DFT (r2SCAN) predicts that BaCaGa₄O₈ in Imm2, orthorhombic has a highest LO frequency of the IR-active modes of 807 cm-1.

r2SCAN+U predicts that LuMoO4 in C2/c has a Lu root mean square displacement (1D RMSD) at 298 K of 0.063 angstrom, a Mo root mean square displacement (1D RMSD) at 298 K of 0.058 angstrom and an O root mean square displacement (1D RMSD) at 298 K of 0.076 angstrom.

DFT (r2SCAN) predicts that ScIr₃Si₇ in R3̄c, rhombohedral (remark: may be too low, without LO-TO splitting) has a highest phonon frequency ω_max of 471 cm-1.

DFT (r2SCAN) gives gamma-silver sulfide iodide an elastic constant C11 of 68.6 GPa, an elastic constant C12 of 43.6 GPa, an elastic constant C13 of 36.6 GPa, an elastic constant C33 of 58.9 GPa, an elastic constant C44 of 8.5 GPa and an elastic constant C14 of 0.6 GPa.

DFT (r2SCAN) gives HfAl₄C₄ in P3̄m1, trigonal a phonon energy at which the cumulative resistivity at 77 K reaches 50% of its total of 14 meV.

HSE06 + spin-orbit coupling gives n-type carriers in SbO(PO₄) in C2/c, monoclinic a maximum PF/τ at 300 K of 3.2 ×10¹⁰ W/(m K² s), a maximum PF/τ at 600 K of 8.8 ×10¹⁰ W/(m K² s) and a maximum PF/τ at 900 K of 16 ×10¹⁰ W/(m K² s).

DFT (r2SCAN) predicts that AgCuIn2S4 in I-4 (remark: signs depend on the cell's orientation) has a piezoelectric matrix element d14 (strain-charge form) of -9.9 pC/N, a piezoelectric matrix element d15 (strain-charge form) of 1.0 pC/N, a piezoelectric matrix element d31 (strain-charge form) of 0.7 pC/N and a piezoelectric matrix element d36 (strain-charge form) of -9.4 pC/N.

DFT (r2SCAN) gives Cu₂F₅ in C2/c, monoclinic (at 300 K) a median group speed of heat-carrying modes in the direction of poorest heat conduction of 1.7 km s⁻¹ and a median lifetime of phonons carrying heat along the worst-conducting direction of 8.3 ps.

r2SCAN+rVV10 gives Y₆CoBr₁₀ in P1̄, triclinic a calculated band gap E_g of 0.39 eV.

DFT (r2SCAN) predicts that Na₂UTeO₇ in Ama2, orthorhombic (at 300 K) has a lattice thermal conductivity of 1.5 W m-1 K-1, a κ_L (isotopically pure) of 1.5 W m-1 K-1, a κ_ph with boundary scattering for 100 nm grains of 1.3 W m-1 K-1, a lattice thermal diffusivity (D_lat) of 0.60 mm²/s, a constant-volume heat capacity of 2.42 MJ/(m³ K) and a heat-capacity-weighted mean anharmonic linewidth relative to frequency (%) of 6.1.

r2SCAN + spin-orbit coupling predicts that BaCdSb2 in I4/mmm (remark: The undoped crystal's own electrons and holes change the coefficient by 10 μV/K or more up to 10²⁰ per cm³ at 300 K, up to 10²¹ at 600 K and up to 10²¹ at 900 K, and the second set's often at heavier doping and lower temperature too. Those values, of which some even have their sign reversed, hang on the overlap, and on giving electrons and holes the same relaxation time. r2SCAN can close a real gap) has a number density of carriers of each sign without doping at 300 K of 1.1e+20 per cm³, a number density of carriers of each sign without doping at 600 K of 2e+20 per cm³ and a number density of carriers of each sign without doping at 900 K of 2.9e+20 per cm³.

r2SCAN+rVV10 predicts that alpha-vanadium pentoxide in Pmmn, orthorhombic (at 600 K) has a lattice thermal conductivity along the a axis of 5.4 W m-1 K-1, a κ_ph ∥ b of 3.4 W m-1 K-1 and a lattice thermal conductivity κ_l in the c direction of 2.1 W m-1 K-1.

DFT (r2SCAN) gives BaZn2Al2 in I4/mmm a Ba-projected ⟨ω_ph⟩ of 94 cm-1, a Zn-projected ⟨ω_ph⟩ of 122 cm-1 and an Al-projected ⟨ω_ph⟩ of 199 cm-1.

r2SCAN+U predicts that Ba₂YWO₆ in C2/m, monoclinic has an enthalpy of formation of -3.16 eV per atom.

DFT (r2SCAN) predicts that BaPt(AsO₄)₂ in P3̄, trigonal has a root mean square atomic displacement (O, ∥ c, 298 K) of 0.117 angstrom and an O RMS displacement ⊥ c at 298 K of 0.097 angstrom.

r2SCAN+rVV10 gives cubic aluminum antimonide (at 300 K) a cubic anharmonicity of the forces at classical thermal amplitudes as a percentage of the harmonic term of 17, a four-phonon percentage of the total scattering rate of heat-carrying phonons of 21 and a tunnelling contribution as a percentage of thermal conductivity of 1.

r2SCAN + spin-orbit coupling gives n-type carriers in Sr₂ZnAs₂ in Cmc2₁, orthorhombic (remark: The undoped crystal's own electrons and holes change the coefficient by 10 μV/K or more up to 10¹⁸ per cm³ at 900 K, and the second set's often at heavier doping and lower temperature too. Those values hang on the gap, and on giving electrons and holes the same relaxation time. r2SCAN usually makes a gap too narrow. HSE06 gives these bands a gap of 1.12 eV) a Seebeck coefficient S at T = 600 K and doping concentration 1e+18 cm⁻³ of -376 μV K⁻¹, a Seebeck coefficient S at T = 600 K and doping concentration 1e+19 cm⁻³ of -202 μV K⁻¹ and a Seebeck coefficient S at T = 600 K and doping concentration 1e+20 cm⁻³ of -110 μV K⁻¹.

DFT (r2SCAN) predicts that CaScAlSiO₆ in P2₁/c, monoclinic (at 300 K) has a phonon frequency below which 50% of the heat is carried of 86 cm-1 and a phonon frequency below which 90% of the heat is carried of 241 cm-1.

HSE06 + spin-orbit coupling predicts that n-type carriers in Ba₂BiScO₆ in Fm3̄m, cubic has a Seebeck coefficient S at T = 600 K and doping concentration 1e+18 cm⁻³ of -618 μV K⁻¹, a Seebeck coefficient S at T = 600 K and doping concentration 1e+19 cm⁻³ of -421 μV K⁻¹, a Seebeck coefficient S at T = 600 K and doping concentration 1e+20 cm⁻³ of -229 μV K⁻¹ and a Seebeck coefficient S at T = 600 K and doping concentration 1e+21 cm⁻³ of -78 μV K⁻¹.

r2SCAN+rVV10 gives YCl3 in C2/m a mean Y on-site force constant of 170 N/m and a mean Cl on-site force constant of 72 N/m.

r2SCAN + spin-orbit coupling gives K₂Cd₂O₃ in P2₁/c, monoclinic (remark: The undoped crystal's own electrons and holes change the coefficient by 10 μV/K or more up to 10¹⁸ per cm³ at 900 K, and the second set's often at heavier doping and lower temperature too. Those values hang on the gap, and on giving electrons and holes the same relaxation time. r2SCAN usually makes a gap too narrow. HSE06 gives these bands a gap of 1.93 eV) an intrinsic S(600 K) along the σ_max axis of -734 μV K⁻¹, an intrinsic S(900 K) along the σ_max axis of -535 μV K⁻¹, a Seebeck coefficient S of the undoped material at 600 K along the axis of second-highest conductivity of -702 μV K⁻¹, a Seebeck coefficient S of the undoped material at 900 K along the axis of second-highest conductivity of -517 μV K⁻¹, an intrinsic S at T = 600 K along the principal axis with the smallest σ of -810 μV K⁻¹ and an intrinsic S at T = 900 K along the principal axis with the smallest σ of -559 μV K⁻¹.

r2SCAN + spin-orbit coupling gives holes in MgBeSn2As4 in I-4 (remark: The undoped crystal's own electrons and holes change the coefficient by 10 μV/K or more up to 10¹⁸ per cm³ at 900 K, and the second set's often at heavier doping and lower temperature too. Those values hang on the gap, and on giving electrons and holes the same relaxation time. r2SCAN usually makes a gap too narrow. HSE06 gives these bands a gap of 1.20 eV) a Seebeck coefficient S at T = 300 K and doping concentration 1e+18 cm⁻³ of 433 μV K⁻¹, a Seebeck coefficient S at T = 300 K and doping concentration 1e+19 cm⁻³ of 253 μV K⁻¹, a Seebeck coefficient S at T = 300 K and doping concentration 1e+20 cm⁻³ of 114 μV K⁻¹ and a Seebeck coefficient S at T = 300 K and doping concentration 1e+21 cm⁻³ of 43 μV K⁻¹.

DFT (r2SCAN) predicts that ZnTaNbO6 in P21212 (at 300 K) has a lattice thermal conductivity along the a axis of 4.8 W m-1 K-1, a κ_ph ∥ b of 2.9 W m-1 K-1 and a lattice thermal conductivity κ_l in the c direction of 3.3 W m-1 K-1.

DFT (r2SCAN) gives LaZr₂Pd₉ in P4/mmm, tetragonal an intrinsic resistivity at 300 K of 6.8 micro-ohm cm.

r2SCAN + spin-orbit coupling gives electrons in PdB2O4 in I-42d (remark: The undoped crystal's own electrons and holes change the coefficient by 10 μV/K or more up to 10¹⁸ per cm³ at 900 K, and the second set's often at heavier doping and lower temperature too. Those values hang on the gap, and on giving electrons and holes the same relaxation time. r2SCAN usually makes a gap too narrow. HSE06 gives these bands a gap of 2.92 eV) a Seebeck coefficient S at T = 900 K and doping concentration 1e+18 cm⁻³ of -652 μV K⁻¹, a Seebeck coefficient S at T = 900 K and doping concentration 1e+19 cm⁻³ of -490 μV K⁻¹, a Seebeck coefficient S at T = 900 K and doping concentration 1e+20 cm⁻³ of -294 μV K⁻¹ and a Seebeck coefficient S at T = 900 K and doping concentration 1e+21 cm⁻³ of -108 μV K⁻¹.

DFT (r2SCAN) gives calcium fluoride in Pnma, orthorhombic a c_v at 298 K of 0.835 J/g·K.

DFT (r2SCAN) predicts that Ba₄As₂S in I4̄2d, tetragonal has a powder SHG coefficient of 10.0 pm/V, a max. d_SHG (all polarizations parallel) of 13.7 pm/V and a Miller's ratio of 0.037 pm/V.

DFT (r2SCAN) predicts that the Sn 3d core level of ilmenite-type ZnSnO3 in R-3 (reference: white tin, in space group 141) has an electron binding energy with the valence band edge E_v taken as zero of 484.37 eV, a core-electron binding energy shift (ΔCEBE) of -0.53 eV, an initial-state shift of -2.28 eV and a final-state screening contribution to the chemical shift of 1.75 eV.

r2SCAN and r2SCAN+rVV10 gives LiBiO₂ in P4/nmm, tetragonal (remark: has imaginary modes) a clamped-ion dielectric permittivity ε(∞) of 6.90, a n of 2.63, an optical birefringence of 0.827, a normal-incidence reflectivity from ε_∞ of 0.201, an α_el of 8.68 Å³ per formula unit and a highest LO frequency of the IR-active modes of 770 cm-1.

HSE06 + spin-orbit coupling gives n-type carriers in BaAu₂GeSe₂S₂ in C2, monoclinic a Seebeck coefficient S at T = 600 K and doping concentration 1e+18 cm⁻³ of -523 μV K⁻¹, a Seebeck coefficient S at T = 600 K and doping concentration 1e+19 cm⁻³ of -327 μV K⁻¹, a Seebeck coefficient S at T = 600 K and doping concentration 1e+20 cm⁻³ of -148 μV K⁻¹ and a Seebeck coefficient S at T = 600 K and doping concentration 1e+21 cm⁻³ of -59 μV K⁻¹.

HSE06 + spin-orbit coupling predicts that free holes in Y₄Te₂SeS₄ in C2/m, monoclinic has a Seebeck coefficient S at T = 900 K and doping concentration 1e+18 cm⁻³ of 733 μV K⁻¹, a Seebeck coefficient S at T = 900 K and doping concentration 1e+19 cm⁻³ of 535 μV K⁻¹, a Seebeck coefficient S at T = 900 K and doping concentration 1e+20 cm⁻³ of 337 μV K⁻¹ and a Seebeck coefficient S at T = 900 K and doping concentration 1e+21 cm⁻³ of 139 μV K⁻¹.

r2SCAN + spin-orbit coupling gives n-type carriers in BaBi₂F₈ in C2/m, monoclinic a Seebeck coefficient S at T = 900 K and doping concentration 1e+18 cm⁻³ of -794 μV K⁻¹, a Seebeck coefficient S at T = 900 K and doping concentration 1e+19 cm⁻³ of -595 μV K⁻¹, a Seebeck coefficient S at T = 900 K and doping concentration 1e+20 cm⁻³ of -396 μV K⁻¹ and a Seebeck coefficient S at T = 900 K and doping concentration 1e+21 cm⁻³ of -196 μV K⁻¹.